Calculated properties

We ran PBEsol on rescaled r2SCAN geometries on F bound to the Si vacancy in titanium disilicide (TiSi₂) [Fddd, No. 70] (F coordination: 2 Ti + 1 Si, vacancy E_f included, F ref.: HF with H₂ evolved, Si ref.: pure element) (remark: not checked against measurements) and found that its solution energy (without zero-point energy) is 2.70 eV and its solution energy (with zero-point energy from r2SCAN) is 2.63 eV.